Calculated properties

- TbCoSn2 (space group P-1): DFT (r2SCAN) elastic stiffness C45 0.9 GPa, elastic stiffness C46 0.2 GPa, elastic stiffness C56 0.8 GPa
- Rb4P2S6·6H2O (space group P2_1/c): DFT (r2SCAN) elastic stiffness C46 1.4 GPa